Formula, Space group, System, Method, Result, measured
rutile SnO2, -, "+1.5% [100] uniaxial strain, lateral dimensions fixed", HSE, computed bandgap 2.68 eV, unstrained SnO2 (P42/mnm): band gap 3.6 eV (bulk)
Nb3Zr2N5, No. 166, under 4.5 GPa pressure, PET-MAD-S 1.6 (machine-learned potential), cell volume per atom 11.1 A^3/atom, -
Sn2SbNbO6, No. 25, -, SevenNet-0 (machine-learned potential), cell volume per atom 16.3 A^3/atom, -
HgCd5S3Se3, No. 8, "biaxial ε∥ = +3%, (001) plane", MACE-MPA-0 (machine-learned potential), strain energy Es 8.188 meV per atom; average of the two in-plane principal stresses (tension taken as positive) 1.538 GPa, -
GaIn5Te2Se4, -, "two-dimensional (2D) nanosheet, +3% equibiaxial in-plane strain", HSE06+D3(BJ), computed bandgap 1.74 eV, -
MnSe2, No. 205, -, GGA-PBEsol, net spin moment 0.35 Bohr magnetons per atom, "MnSe2 (P-3m1): saturation moment per atom 1.3 μB (monolayer, film, approximate, MBE-grown on GaSe-seeded GaAs)"
NaS, No. 216, -, DFT-LDA, electronic density of states at the Fermi level N(EF) 3.553 states/eV per atom; ⟨vF⟩ 1.246 10⁵ m/s, -
HgCd2S2Se, No. 156, "biaxial ε∥ = +1.6%, (0001) plane", GGA-PBE, cell parameter a 4.345 Å; unit-cell edge length c 20.65 Å; density 5.591 g/cc; average distance from each atom to its closest neighbor 2.619 Å; d_min(Cd–first shell) 2.584 Å; largest Cd–ligand distance in the first coordination shell 2.698 Å, -